Calculated properties

amorphous InGaZnO₄ quenched at 270 K/ps, O atom (of a hydroxyl; neighbours Zn at 2.00 Å (which has 5 O), Ga at 2.05 Å (6 O), In at 2.25 Å (6 O); H at 0.975 Å; 0.97 Å from the defect) at interstitial H (charge -1; as a hydroxyl; nearest metals Zn at 2.5 Å, Ga at 2.8 Å, In at 2.9 Å, Zn at 3.0 Å and Ga at 3.1 Å)
functional: r2SCAN ΔSCF
remark: a learned potential made the glass; metals trap two of the electrons, and in HSE06 such forms are almost never as stable as charge +1; includes a lasting rearrangement of the glass; without the cell's charged background, about 0.2 eV higher per unit of positive charge
O 1s core-level shift (CLS) from the mean O binding energy in the pristine film: 1.53 eV